Simulation summary

formula	space group	method	volume [Å³ per atom]
BrCl	Cmcm	vdW-DF2	32
Rb$_3$C$_6$H$_2$	R$\bar{3}$m	r²SCAN+rVV10	18